Computed values

Cu(111)/β-gallia-structured Al₂O₃(100) by r2SCAN+rVV10 -> interfacial distance 2.65 Å
As in place of Ge at the interface of Al(001) on Ge(001), 1.55×10¹⁴ per cm² by DFT-r2SCAN (remark: an idealized interface; this method failed its lab check) -> change in the conduction-band Schottky barrier with dopant segregation (doped − undoped) -0.02 eV
Ia3̄ Ho₂O₃(100) with a Fm3̄m PrN(100) overlayer by r2SCAN+rVV10 -> ideal work of separation 1.10 J/m2, minimum atom–atom distance between film and substrate 2.28 Å, interface dipole barrier 0.33 eV
Pnma LaRhO₃(110) with a Cmc2₁ Ge₂ON₂(110) overlayer by r2SCAN+rVV10 -> ideal work of separation 2.30 J/m2, minimum atom–atom distance between film and substrate 1.80 Å, interface dipole barrier 2.44 eV
Bi(0001)/CeO₂(111) by r2SCAN+rVV10 with HSE06 band edges -> n-SBH 0.95 eV
ErSb/SiGe(110) stack by r2SCAN with HSE06 band edges (remark: this method failed its lab check; 4f levels left out) -> n-SBH 0.95 eV, p-SBH 0.08 eV
P3̄m1 SrMg₂As₂(0001) with an I4/mmm In(101) overlayer by r2SCAN+rVV10 (remark: this method failed a lab check: work of separation) -> ideal work of separation 0.76 J/m2
P3̄m1 Ag₂F(101̄0)/P4̄m2 InGaP₂(100) [zincblende (110)] contact by r2SCAN+rVV10 with HSE06 band edges (remark: this method failed a lab check: a barrier's change between two metals on one substrate) -> n-SBH 1.21 eV, p-SBH 0.57 eV
Pm3̄m ErMg(100)/P4̄m2 InGaAs₂(001) [zincblende (100)] contact by r2SCAN+rVV10 with HSE06 band edges (remark: this method failed a lab check: a barrier's change between two metals on one substrate; 4f levels left out) -> n-SBH 0.04 eV, p-SBH 0.52 eV
Ru(0001)/corundum-structured Ga₂O₃(011̄2) by r2SCAN+rVV10 with HSE06 band edges -> n-SBH 1.60 eV
Pmc21 InGaN2(110) [wurtzite (10-10)] on P-1 HfZrO4(101) [baddeleyite (-101)] by r2SCAN+rVV10 -> ideal work of separation 2.23 J/m2, minimum atom–atom distance between film and substrate 1.91 Å, interface dipole barrier -0.30 eV
In₀.₆₂₅Ga₀.₃₇₅As₀.₉₃₇₅P₀.₀₆₂₅/InGaAs (In fraction 0.375) interface (substrate: InP(001)) by HSE06+SOC -> conduction band lineup (In₀.₃₇₅Ga₀.₆₂₅As measured from In₀.₆₂₅Ga₀.₃₇₅As₀.₉₃₇₅P₀.₀₆₂₅) 0.053 eV, valence band lineup (In₀.₆₂₅Ga₀.₃₇₅As₀.₉₃₇₅P₀.₀₆₂₅ measured from In₀.₃₇₅Ga₀.₆₂₅As) -0.046 eV, calculated bandgap of In₀.₆₂₅Ga₀.₃₇₅As₀.₉₃₇₅P₀.₀₆₂₅ 0.595 eV, calculated bandgap of In₀.₃₇₅Ga₀.₆₂₅As 0.602 eV
I4/mmm Sr₄P₂O(101) with a P3₁21 Te(101̄0) overlayer by r2SCAN+rVV10 -> ideal work of separation 0.95 J/m2, minimum atom–atom distance between film and substrate 2.48 Å, interface dipole barrier 2.01 eV
LaH₂/InAs(001) stack by r2SCAN with HSE06 band edges (remark: this method failed its lab check) -> n-SBH -0.48 eV, p-SBH 0.73 eV
P2₁3 FeSi(100) with a P4/nmm NdSF(001) overlayer by r2SCAN+rVV10 -> ideal work of separation 1.29 J/m2, minimum atom–atom distance between film and substrate 2.26 Å, interface dipole barrier 0.28 eV
N substituting for Ge or Si at the PtSi(110)/Si₀.₅Ge₀.₅(111) interface, 1.25 × 10¹⁴ atoms per square centimeter by DFT-r2SCAN (remark: another sort of site lies lower; the reference site may not be converged; an idealized interface; this method failed its lab check) -> segregation energy from bulk Si₀.₅Ge₀.₅ -2.50 eV, segregation energy from bulk PtSi -3.68 eV, E(dopant in PtSi) − E(dopant in Si₀.₅Ge₀.₅) 1.18 eV
ScCu₂Ga/Si(001) stack by DFT-r2SCAN -> interface energy E_int 0.23 J/m2
4H-SiC with an amorphous Ta₀.₆Al₀.₄O₂.₁ overlayer by r2SCAN with hybrid band edges (remark: a learned potential made the glass; this method failed a lab check: barrier for electrons) -> electron tunneling barrier 0.758 eV
Ge substituting for Ga at the Pd(001)/GaAs(001) interface, 1.56 × 10¹⁴ atoms per square centimeter by DFT-HSE06 (remark: the reference site may not be converged; an idealized interface; the same calculation in r2SCAN failed its lab check on Si and Ge) -> segregation energy from bulk GaAs -1.37 eV
I41md NbAs(101) on P63/mmc Lu(0001) by r2SCAN+rVV10 -> ideal work of separation 3.93 J/m2, minimum atom–atom distance between film and substrate 2.62 Å, work function of NbAs minus that of Lu 1.78 eV
KNbO₃/CaHfO₃ interface (substrate: SrTiO₃(001)) by a dielectric-dependent hybrid+SOC (remark: this method failed a lab check: barrier for electrons) -> conduction band lineup (CaHfO₃ measured from KNbO₃) 3.525 eV
AlGaN (Al fraction 0.6875)/AlGaN (Al fraction 0.5625) interface (substrate: GaN(0001)) by HSE06+SOC (remark: this method failed a lab check: barrier for holes) -> valence band lineup (Al₀.₆₈₇₅Ga₀.₃₁₂₅N measured from Al₀.₅₆₂₅Ga₀.₄₃₇₅N) -0.059 eV
P63mc ZnO(10-10) on Imma Zn2SnO4(101) [spinel (111)] by r2SCAN+rVV10 -> ideal work of separation 1.86 J/m2, minimum atom–atom distance between film and substrate 1.86 Å, interface dipole barrier 0.60 eV
GaN with an amorphous AlNbO₄ overlayer by r2SCAN with hybrid band edges (remark: a learned potential made the glass; this method failed a lab check: barrier for electrons) -> electron tunneling barrier 1.295 eV